At the PET-OMat-S (machine-learned potential) level, ordered Hf0.25Zr0.75O2 (P-4m2) (+1.5% biaxial strain in the (001) plane, other dimensions held) shows a strain energy of 8.807 meV atom⁻¹ and a mean in-plane stress σ∥ (positive = tensile) of 7.897 GPa.
At the GFN1-xTB (tight binding) level, ordered Ge0.5Si2.5N4 (I-4) (+3% biaxial strain in the (110) plane, other dimensions held) shows an electron band mass of 0.80 m₀.
According to GFN1-xTB (tight binding), ordered Ge0.2Si0.8C (I-4m2) has a modulus of rigidity (Hill average) of 131.7 GPa, a modulus of elasticity (Hill average) of 323.1 GPa, an elastic tensor component C11 of 396.5 GPa, an elastic tensor component C12 of 57.41 GPa and an elastic tensor component C13 of 136.0 GPa.
According to HSE06@PBE, Sn3CdO4 (P4mm) has a calculated bandgap of 0.95 eV.
According to GGA-PBE, LiAuB2C2 (P-3m1) has an electronic DOS in a window of about ±0.2 eV centered on the Fermi energy of 0.270 states/eV per atom.
At the HSE06@PBE level, CdPbS2 (R3m) (on the lattice of PbCdSe2) shows a calculated bandgap of 2.12 eV.
At the GGA-PBE level, ordered AlP0.5As0.5 (R3m) shows a bulk elastic modulus of 75 GPa.
According to GGA-PBE, Mg2CdAsCl3 (P4/mmm) has a cell volume per atom of 22.9 A^3/atom.